PET-MAD-S 1.6 (machine-learned potential) predicts that monoclinic SnZrSe2Te2 (space group #12) (remark: without LO-TO splitting) has a highest-frequency Γ mode without LO–TO splitting of 227 cm^-1.
PET-OMat-S+D3(BJ) (machine-learned potential) gives rhombohedral Al4InPAs4 (space group #160) (+3% biaxial strain parallel to (0001)) an energy relative to the unstrained structure of 18.62 meV/atom and an average of the two in-plane principal stresses (tension taken as positive) of 4.102 GPa.
HSE predicts that tetragonal PtRh2Cu (space group #119) (remark: doubtful: it includes the strain energy of another functional's geometry) has an E_f of -0.08 eV atom⁻¹.
GGA-PBEsol predicts that Ag3TaSSe3 (space group R3m) (-2.25% biaxial strain in the (0001) plane, other dimensions held) (remark: doubtful: two programs disagree under PBEsol) has a birefringence Δn (ne − no) of 0.045.